Simulation summary

crystal; space group; system; method; EA [eV]
ordered GaAs₀.₈Sb₀.₂; R3m; (112̄0) surface plane, 4.1 Å film; DFT-r2SCAN; 3.68